DFT results

transition-state theory on r2SCAN+rVV10 (no better than guessing on published processes) run on bare Mo(110) surface versus an amorphous Si3N4 surface with 4.3 NH2 per nm² and 4.3 NH per nm², initial uptake of bis(ethylbenzene)molybdenum after the inhibitor pyridine (100 Pa; a full layer wherever it stays), precursor at 10 Pa (remark: this method missed its lab check on sticking probabilities; first steps on ideal surfaces, not a film's selectivity; one patch of a glass that a learned potential made; the slab has a lower form; this approach missed its lab check on selectivity; uptake on Mo(110) may be too high; uptake on Si3N4 is rough) finished: lg of the substrate-to-substrate uptake rate ratio, Mo(110) divided by Si3N4, T = 150 °C = 0.4, lg of the substrate-to-substrate uptake rate ratio, Mo(110) divided by Si3N4, T = 250 °C = 0.5, lg of the substrate-to-substrate uptake rate ratio, Mo(110) divided by Si3N4, T = 350 °C = 0.6